Computed values

At the optB88-vdW level, tetragonal Na₂HOCl (P4mm) shows a cell volume per atom of 15.6 Å3/atom.
At the DFT (PBEsol) level, rhombohedral IrBa (R3̄m) (at 6 GPa) shows a density of states within about 0.2 eV of the Fermi energy of 0.830 states/eV per atom, an average v_F of 2.855 10⁵ m/s and a maximum local spin moment of 0.000 μ_B.
According to rigid-ion Morse (force field), monoclinic Zn₂Mg₃O₅ (C2/m) (-1.5% biaxial strain in the (010) plane) (remark: without LO-TO splitting) has a top zone-centre optical mode of 687 cm^-1.
At the r2SCAN meta-GGA level, monoclinic PtPd₂NiV₈ (C2/m) shows a density of states within about 0.4 eV of the Fermi energy of 1.002 states/eV per atom, a highest Γ-point phonon frequency of the simulation cell of 310.4 cm^-1 and an alloy formation enthalpy from the Cmmm parent compounds V₄NiPd and V₄PdPt of 5.203 meV per atom.